DFT results

crystal & symmetry & system & functional & result \\
\hline
YZn$_{3}$ & Pnma, No. 62 & - & LDA & density of states within about 0.4 eV of the Fermi level 0.479 states/eV per atom \\
TiPtCuAl & F-43m & neutral Al-on-Pt antisite, 32-atom cell & vdW-DF3-opt1 & density of states within about 0.4 eV of the Fermi level 0.459 states/eV per atom \\
Co$_{4}$SiGe & Pmc2$_{1}$, No. 26 & neutral germanium-on-cobalt antisite defect (next to 8 Co, 2 Ge and 3 Si), 24 atoms/cell & r2SCAN & density of states within about 0.4 eV of the Fermi level 0.568 states/eV per atom; spin polarisation near the Fermi level -23.71 %; net spin moment of the cell 10.36 μB; largest spin moment on one atom 1.410 μB \\
Ta4GaC3 & P63/mmc & Si substituting for Ga, 16.7% Si & HSE06 & density of states within about 0.4 eV of the Fermi level 0.272 states/eV per atom \\
TiSi2 & P3212 & - & MS0 & density of states within about 0.4 eV of the Fermi level 0.382 states/eV per atom \\
Ni$_{5}$GeSi & P4/mmm, No. 123 & indium incorporated on the germanium sublattice, site fraction 1/4 & PBEsol & density of states within about 0.4 eV of the Fermi level 0.613 states/eV per atom \\
La2ZnGa3Al4 & P-4m2 & Sn substituting for Ga (5-fold site), 1 in 12 & r2SCAN & density of states within about 0.4 eV of the Fermi level 0.361 states/eV per atom \\
MgRh$_{4}$Zn$_{2}$In & P4/mmm, No. 123 & - & r2SCAN+D3(BJ)-ATM & density of states within about 0.4 eV of the Fermi level 0.473 states/eV per atom \\
FeCo$_{2}$ & P4/mmm, No. 123 & neutral cobalt-on-iron antisite defect, 24 atoms/cell & r2SCAN+rVV10 & density of states within about 0.4 eV of the Fermi level 0.700 states/eV per atom; spin polarisation near the Fermi level -61.67 %; net spin moment of the cell 52.27 μB; largest spin moment on one atom 3.028 μB \\
La2CuO4 & Cmce & Bi substituting for Cu, 1 in 4 & HSE06 & density of states within about 0.4 eV of the Fermi level 0.119 states/eV per atom \\
rock-salt VN & Fm-3m & - & AM05 & density of states within about 0.4 eV of the Fermi level 0.823 states/eV per atom \\
Na$_{3}$AuIn$_{2}$ & Fd$\bar{3}$m, No. 227 & neutral gold vacancy, 24 atoms/cell & PBEsol & density of states within about 0.4 eV of the Fermi level 0.359 states/eV per atom \\
CaMgNiGe$_{2}$ & I$\bar{4}$m2, No. 119 & neutral nickel vacancy, 25 atoms/cell & r2SCAN & density of states within about 0.4 eV of the Fermi level 0.410 states/eV per atom \\
Co$_{3}$Si & Fm$\bar{3}$m, No. 225 & neutral silicon-on-cobalt antisite defect (next to 4 Co and 4 Si), 32 atoms/cell & r2SCAN-L & density of states within about 0.4 eV of the Fermi level 0.862 states/eV per atom; spin polarisation near the Fermi level -49.56 %; net spin moment of the cell 25.62 μB; largest spin moment on one atom 1.494 μB \\
La5AgPb3 & P63/mcm & Ca substituting for La (14-fold site), 1 in 20 & r2SCAN+SOC & density of states within about 0.4 eV of the Fermi level 0.885 states/eV per atom \\
copper germanium sulphide & Imm2, No. 44 & boron incorporated on the germanium sublattice, site fraction 1/5 & PBEsol & density of states within about 0.4 eV of the Fermi level 0.230 states/eV per atom \\